Within CCSD(T)//ωB97X-D3(BJ), the gas-phase dissociative ionization e⁻ + BMe2Ph → BMe2⁺ + Ph + 2 e⁻ (remark: not checked against measurements) is found to have a thermodynamic threshold energy at 0 K of 11.08 eV.

Within r²SCAN+rVV10, the band of the Si-O stretch of OH bonded to Si (mixed with the motion of the slab's own bonds; one mode per cell) at the reacting site after the step O-H* + O-SiCl3* → (O)2SiCl2* + HCl (earlier: SiCl4 binds at O-H and loses Cl as HCl) on amorphous SiO₂ surface with 4.1 OH groups per nm² (1.5 nm² cell) (remark: such values missed their lab check in r2SCAN+rVV10; one small patch, and a learned potential made the glass; the product may have lower forms) is found to have an ω_harm of 1025 1/cm and a vibrational wavenumber in the harmonic approximation with hydrogen exchanged for deuterium of 997 1/cm.